Within DLPNO-CCSD(T)/CBS//B3LYP-D4 plus ωB97M-V/SMD solvation, SiGe oxide etching by acid hydrolysis with H₃O⁺(aq) (cluster Ge(OH)₃-OSiH₃, Ge-O bond broken) (1 further explicit water, etchant at 1 mol/L, associative path) (remark: this method missed its lab check; in ωB97M-V/SMD it lies below a neighboring minimum, so is no barrier from that side; with so few waters the separated reactants lie too high, so the etchant seems too reactive) is found to have a free energy of TS1 (Ge–O formation with H transfer) relative to the isolated reactants at 25 °C of 54.0 kJ mol⁻¹ and a relative Gibbs energy of TS2 (hydrogen transfer, 25 °C, separated reactants as zero) of 55.8 kJ mol⁻¹.
Within r2SCAN-D4/SMD//B3LYP-D4, the aqueous-phase oxidation of Si(GeH₃)(OH)F-GeH₃ (a model cluster for SiGe) with H₂O₂ at the Si-Ge bond (1 M etchant, +3 explicit H2O, multi-step oxidation) (remark: this method missed its lab check; in ωB97M-V/SMD it lies below a neighboring minimum, so is no barrier from that side) is found to have a free energy of TS1 (Si–O formation with H transfer) relative to the isolated reactants at 25 °C of 30.9 kJ mol⁻¹.
Within r2SCAN-D4/SMD//B3LYP-D4, the aqueous oxidation of the Si-Ge bond of SiF3-Ge(SiH3)3 (a cluster model of SiGe) by HO2⁻ (3 further explicit waters, etchant at 1 mol/L, multistep oxidation) (remark: this method missed its lab check; no saddle was found, so a constrained structure stands in for it) is found to have a Gibbs energy of activation Δ‡G for TS1 measured from the isolated reactants (formation of the Si-O bond, 25 °C) of 17.8 kJ mol⁻¹.
the cleavage of the Si–N bond of the silicon nitride cluster model Si(NHSiH₃)₂(NH₂)-NH₂ by H₃PO₄ in aqueous solution (3 extra explicit H2O, [etchant] = 1 M, associative pathway) was studied in ωB97M-V/C-PCM//B3LYP-D4 (remark: this method missed its lab check; no saddle was found, so a constrained structure stands in for it), where its Gibbs energy of activation Δ‡G for TS1 measured from the isolated reactants (formation of the Si-O bond, 25 °C) equals 15.4 kJ mol⁻¹.
neutral Si–O bond hydrolysis in SiF₃–OSiH₃ (SiO₂ cluster model) in water (associative path, 1 extra explicit water, pure water) was studied in ωB97M-V/C-PCM//B3LYP-D4 (remark: this method missed its lab check; no saddle was found, so a constrained structure stands in for it), where its Gibbs energy of activation Δ‡G for TS1 measured from the isolated reactants (formation of the Si-O bond, 25 °C) equals 22.3 kJ mol⁻¹.
Within ωB97M-V/C-PCM//B3LYP-D4, H₃PO₄-promoted aqueous Ge-Ge hydrolysis in germanium modeled as the Ge(OH)₃-GeH₃ cluster (3 extra explicit H2O, [etchant] = 1 M, associative pathway) (remark: this method missed its lab check; in ωB97M-V/SMD it lies below a neighboring minimum, so is no barrier from that side) is found to have a free energy of TS1 (Ge–O formation with H transfer) relative to the isolated reactants at 25 °C of 39.2 kJ mol⁻¹, a Gibbs energy of the fourth transition state relative to the separated reactants (Ge-Ge breaks and H transfer, 25 °C) of 162.2 kJ/mol and a free energy ΔG of the fifth activated complex (2 hydrogen transfers) relative to the separate reactants at 25 °C of 163.9 kJ mol⁻¹.
Within LC-ωPBE-D3(BJ)/SMD//B3LYP-D4, the aqueous oxidation of the Si-Si bond of SiH3-SiH3 (a cluster model of silicon) by H2O2 with HCl (3 more explicit waters, c(etchant) = 1 mol/L, etchant preassembled, oxidation in multiple steps) (remark: this method missed its lab check; the vibrations don't confirm a saddle) is found to have a Gibbs energy of activation Δ‡G for TS1 measured from the isolated reactants (formation of the Si-O bond, 25 °C) of 139.9 kJ mol⁻¹.
HF₂⁻-mediated Si–N bond scission in the SiCN model cluster SiF₃-NHCH₃ in water (3 extra explicit H2O, [etchant] = 1 M, associative pathway) was studied in r2SCAN-D4/SMD//B3LYP-D4 (remark: this method missed its lab check; no saddle was found, so a constrained structure stands in for it; in ωB97M-V/SMD it lies below a neighboring minimum, so is no barrier from that side), where its Gibbs energy of activation Δ‡G for TS1 measured from the isolated reactants (formation of the Si-F bond, 25 °C) equals 21.5 kJ mol⁻¹.
Within ωB97M-V/C-PCM//B3LYP-D4, the aqueous oxidation of the Si-Ge bond of Si(OH)3-Ge(SiH3)3 (a cluster model of SiGe) by H2O2 (3 further explicit waters, etchant at 1 mol/L, multistep oxidation) (remark: this method missed its lab check; in ωB97M-V/SMD it lies below a neighboring minimum, so is no barrier from that side) is found to have a free energy of TS1 (Si–O formation with H transfer) relative to the isolated reactants at 25 °C of 71.9 kJ mol⁻¹.
the aqueous reaction Si(OH)₃-NHSi(OH)₃ + HF + H₃PO₄ (Si–N cleavage, silicon nitride cluster model) (1 M pre-complexed etchant, +3 explicit H2O, associative route) was studied in r2SCAN-D4/SMD//B3LYP-D4 (remark: this method missed its lab check; in ωB97M-V/SMD it lies below a neighboring minimum, so is no barrier from that side), where its Gibbs energy change at 25 °C on going from the separated reactants to transition state 1 (Si-F formation accompanied by 2 H transfers) equals 12.8 kJ mol⁻¹.
the Ge–Ge bond-breaking reaction of N(CH₃)₄⁺/OH⁻ with GeH(GeH₃)₂-GeH₃, a cluster model for germanium, in water (extra explicit H2O: 3, etchant: 1 mol/L, preassociated, pathway: direct, no adduct) was studied in ωB97M-V/C-PCM//B3LYP-D4 (remark: this method missed its lab check; no saddle was found, so a constrained structure stands in for it), where its ΔG(TS1) vs. separated reactants (Ge-O forms, Ge-Ge breaks, 25 °C) equals 86.9 kJ mol⁻¹.
Within ωB97M-V/SMD//B3LYP-D4, the reaction in which ClO⁻ in water oxidizes the silicon–silicon bond of the Si model cluster SiH(SiH₃)F-SiH₃ (1 M etchant, +3 explicit H2O, multi-step oxidation) (remark: this method missed its lab check; no saddle was found, so a constrained structure stands in for it) is found to have a Gibbs energy of activation Δ‡G for TS1 measured from the isolated reactants (formation of the Si-O bond, 25 °C) of 34.5 kJ mol⁻¹.
Within PBE0-D3(BJ)/SMD//B3LYP-D4, the aqueous reaction GeF₃-NHGe(OH)₃ + F⁻ (Ge–N cleavage, cluster model of an oxidized Ge nitride surface) (3 extra explicit H2O, [etchant] = 1 M, associative pathway) (remark: this method missed its lab check) is found to have a Gibbs energy of activation Δ‡G for TS1 measured from the isolated reactants (formation of the Ge-F bond, 25 °C) of 15.1 kJ mol⁻¹, a Gibbs free energy of the first intermediate (adduct) relative to the separated reactants at 25 °C of -45.9 kJ mol⁻¹, a Gibbs free energy of TS2 (Ge–O bond formation) relative to the separated reactants at 25 °C of -26.5 kJ mol⁻¹, a Gibbs free energy of the second intermediate (adduct) relative to the separated reactants at 25 °C of -40.2 kJ mol⁻¹, a G(TS3, 3 H transfers) − ΣG(isolated reactants) at 25 °C of -24.7 kJ mol⁻¹ and a ΔG(separated reactants → adduct IM3) at 25 °C of -87.5 kJ mol⁻¹.
Within LC-ωPBE-D3(BJ)/SMD//B3LYP-D4, the reaction of H₂O₂ with YCl₂(H₂O)–OY(OH)₂(H₂O) (model compound for Y₂O₃) in water that cleaves the Y–O linkage but not the reagent's O–O bond (3 additional explicit waters, etchant concentration 1 mol/L, via initial coordination of the entering group to the metal) (remark: this method missed its lab check; includes the metal's uptake of water; the metal may hold too few waters; forms with a further bridge, which can be much lower, were left out) is found to have a Gibbs energy of activation Δ‡G for TS1 measured from the isolated reactants (formation of the Y-O bond, 25 °C) of -76.6 kJ mol⁻¹, a relative Gibbs energy ΔG of INT2 (bond uncleaved, incoming non-water group bound to the metal, 25 °C, separated reactants as zero) of -111.9 kJ mol⁻¹, a free energy of the third transition state (Y-O bond breaking with hydrogen transfer) with respect to the isolated reactants at 25 °C of -69.1 kJ mol⁻¹ and a ΔG of the product complex vs. separated reactants (25 °C) of -81.1 kJ mol⁻¹.
Within LC-ωPBE-D3(BJ)/SMD//B3LYP-D4, the HCl-assisted H₂O₂ oxidation of the Si-Si bond of the Si model cluster SiF₃-SiH₃ in aqueous solution (3 more explicit waters, c(etchant) = 1 mol/L, etchant preassembled, oxidation in multiple steps) (remark: this method missed its lab check; in ωB97M-V/SMD it lies below a neighboring minimum, so is no barrier from that side) is found to have a free energy of TS1 (Si–O formation with H transfer) relative to the isolated reactants at 25 °C of 42.9 kJ mol⁻¹.
Within r2SCAN-D4/SMD//B3LYP-D4, the aqueous cleavage of the Si-H bond of Si(OH)-H on an edge of a ten-atom cage cut from silicon and capped with H, as on a (100) face (a cluster model of silicon) by F⁻ with NH4⁺ (3 further explicit waters, etchant at 1 mol/L, its parts already together, associative path) (remark: this method missed its lab check; the vibrations don't confirm a saddle) is found to have a Gibbs energy of activation Δ‡G for TS1 measured from the isolated reactants (formation of the Si-F bond, 25 °C) of 44.8 kJ mol⁻¹.
the aqueous-phase oxidation of Ga(OH)₂(H₂O)-SbH₂ (a model cluster for GaSb) with H₂O₂ at the Ga-Sb bond (1 M etchant, +3 explicit H2O, multi-step oxidation) was studied in ωB97M-V/SMD//B3LYP-D4 (remark: this method missed its lab check; includes the metal's uptake of water; the metal may hold too few waters), where its Gibbs energy of the first transition state relative to the separated reactants (Ga-O forms, Ga-O breaks and 3 H transfers, 25 °C) equals 47.0 kJ/mol.
Within LC-ωPBE-D3(BJ)/SMD//B3LYP-D4, Ge–O bond cleavage in GeH(SiH₃)₂-OH (a cluster model of SiGe) by F⁻ in aqueous solution (3 extra explicit H2O, [etchant] = 1 M, associative pathway) (remark: this method missed its lab check; no saddle was found, so a constrained structure stands in for it) is found to have a Gibbs energy of activation Δ‡G for TS1 measured from the isolated reactants (formation of the Ge-F bond, 25 °C) of 64.2 kJ mol⁻¹.
aqueous Ge-O scission with the HF/H₃O⁺ pair as the etchant (Ge(SiH₃)₃-OH cluster for SiGe) (1 M pre-complexed etchant, +3 explicit H2O, associative route) was studied in LC-ωPBE-D3(BJ)/SMD//B3LYP-D4 (remark: this method missed its lab check; no saddle was found, so a constrained structure stands in for it), where its free energy of TS1 (Ge–F formation with H transfer) relative to the isolated reactants at 25 °C equals 32.0 kJ mol⁻¹.
the aqueous-phase oxidation of Si(OH)F₂-GeH₃ (a model cluster for SiGe) with H₂O₂ at the Si-Ge bond (1 M etchant, +3 explicit H2O, multi-step oxidation) was studied in LC-ωPBE-D3(BJ)/SMD//B3LYP-D4 (remark: this method missed its lab check; in ωB97M-V/SMD it lies below a neighboring minimum, so is no barrier from that side), where its free energy of TS1 (Si–O formation with H transfer) relative to the isolated reactants at 25 °C equals 46.3 kJ mol⁻¹.
aqueous-phase scission of the gallium–nitrogen bond in GaCl₂(H₂O)-NH₂ (a molecular model for GaN) by HBr (reactants plus 3 explicit H2O, preformed etchant complex conc. 1 M, incoming group attaches to the metal first) was studied in ωB97M-V/SMD//B3LYP-D4 (remark: this method missed its lab check; includes the metal's uptake of water; the metal may hold too few waters), where its Gibbs energy of activation Δ‡G for TS1 measured from the isolated reactants (formation of the Ga-Br bond, 25 °C) equals 7.7 kJ mol⁻¹.